the learned potential PET-MAD, at its own relaxed structure and not DFT's run on Sr2Sb2O7 in Cmc21 finished: equilibrium volume predicted by a machine-learned interatomic potential = 14.01 A^3/atom, formation energy ΔEf with structures relaxed and evaluated by a machine-learned interatomic potential = -2.207 eV per atom, formation energy with respect to competing phases, with relaxations and energies from the same ML interatomic potential = 119 meV per atom
r²SCAN+rVV10 run on CoGeS4 in P1, No. 1 finished: V/N = 19.0 A^3/atom
DFT-PBEsol run on CoPd2Se2 in Ibam, No. 72 finished: net magnetization = 0.00 Bohr magnetons per atom
DFT (r2SCAN) run on Li6Ba6In6NHOF36 in P1, No. 1 finished: E_form = -3.12 eV per atom